r²SCAN+rVV10 run on monoclinic SrNb₂O₆(010) with a cubic Ir(100) overlayer, coincidence cell 4 (remark: this method failed a lab check: work of separation) finished: work of separation = 1.43 J/m²
r²SCAN+rVV10 run on cubic Si(100) with a hexagonal Si₃N₄(101̄0) overlayer, coincidence cell 2 finished: shortest distance across = 1.82 Å
r²SCAN+rVV10 run on F-43m SiGe(110) on Cmc21 ZrGeTe4(010) finished: work of separation = 0.717 J/m², shortest distance across = 2.65 Å, interface dipole = 0.580 eV
r²SCAN+rVV10 run on tetragonal SrO₂(001) with a tetragonal WSi₂(001) overlayer (remark: this method failed a lab check: work of separation) finished: work of separation = 4.09 J/m²
r²SCAN+rVV10 with HSE06 band edges run on trigonal SnS₂(0001)/apatite Ca₅P₃O₁₂F(0001) heterojunction finished: valence offset (film less substrate) = 0.0478 eV, conduction offset (film less substrate) = -5.21 eV
r²SCAN+rVV10 run on Fm-3m Ag(110) on Pbam Bi2Al4O9(100) finished: shortest distance across = 2.35 Å, interface dipole = 1.08 eV
r²SCAN+rVV10 run on t-ZrO₂(100) with an orthorhombic RuB₂(100) overlayer (remark: this method failed a lab check: work of separation) finished: work of separation = 1.61 J/m²
r²SCAN run on RbInO₂ (space group R3̄m, No. 166) finished: formation energy = -1.7 eV per atom
r²SCAN+rVV10 run on P6/mmm TiB2(10-12) on Fm-3m TaN(100) finished: work of separation = 4.42 J/m², shortest distance across = 2.10 Å, contact potential = 0.359 eV
r²SCAN+rVV10 with HSE06 band edges run on 1L-In2Se3-oct/1L-antimonene (remark: unreliable, as it has next to no gap; this method failed a lab check: barrier for holes) finished: hole barrier from the lower sheet into the upper = 1.43 eV
r²SCAN+rVV10 run on hexagonal CuAlO₂(101̄0) with a tetragonal Pt₂Si(100) overlayer (remark: this method failed a lab check: work of separation) finished: work of separation = 1.18 J/m²
r²SCAN+rVV10 run on Pm-3n V3Sb(110) on R-3m LiPb(01-12) finished: work of separation = 2.54 J/m², shortest distance across = 2.68 Å, contact potential = 0.0154 eV
r²SCAN+rVV10 with HSE06 band edges run on Pnma Ni2Si(101) on R3m MoS2(0001) (remark: this method failed a lab check: a barrier's change between two metals on one substrate) finished: electron barrier = 0.568 eV, hole barrier = 0.843 eV
r²SCAN+rVV10 run on hexagonal Ru(101̄0) with a tetragonal Nb₄N₅(100) overlayer finished: work of separation = 3.44 J/m², shortest distance across = 2.01 Å, contact potential = -1.67 eV
r²SCAN run on GeSi₇ (space group R3m, No. 160) finished: shear modulus = 67 GPa, Young's modulus = 163 GPa
r²SCAN+rVV10 run on Cmcm CrB(010) on Fd-3m MgCu2(111), fit 3 finished: work of separation = 3.79 J/m², shortest distance across = 2.03 Å, contact potential = 0.525 eV
r²SCAN+rVV10 with HSE06 band edges run on R-3m KYS2(0001) on P63/mmc MoTe2(0001) finished: valence offset (film less substrate) = 0.671 eV, conduction offset (film less substrate) = 2.71 eV
r²SCAN+rVV10 with HSE06 band edges run on body-centered cubic Ta(110) on top of hexagonal AlN(101̄0) (remark: this method failed a lab check: a barrier's change between two metals on one substrate) finished: electron barrier = 2.56 eV, hole barrier = 3.08 eV
r²SCAN+rVV10 run on monoclinic ZrSe₃(001) with a cubic Ca(100) overlayer (remark: this method failed a lab check: work of separation) finished: work of separation = 1.86 J/m²
r²SCAN+rVV10 run on Pm-3m ZrIr3(111) on P63/mmc Ru(0001) finished: work of separation = 5.92 J/m², shortest distance across = 2.63 Å, contact potential = -0.298 eV
r²SCAN+rVV10 run on tetragonal SnF₄(001) with an orthorhombic RuP₂(101) overlayer finished: work of separation = 0.522 J/m², shortest distance across = 2.31 Å, interface dipole = -2.07 eV
r²SCAN+rVV10 with HSE06 band edges run on I4/mmm Mn2Au(001) on P213 RuGe(100) (remark: this method failed a lab check: a barrier's change between two metals on one substrate) finished: electron barrier = 0.328 eV, hole barrier = 0.221 eV
r²SCAN+rVV10 with HSE06 band edges run on cubic BAs(110)/t-ZrO₂(001) heterojunction finished: valence offset (film less substrate) = 4.63 eV, conduction offset (film less substrate) = 0.690 eV
r²SCAN run on Nb₃Te₂ (space group I4/mmm, No. 139) finished: bulk modulus = 50 GPa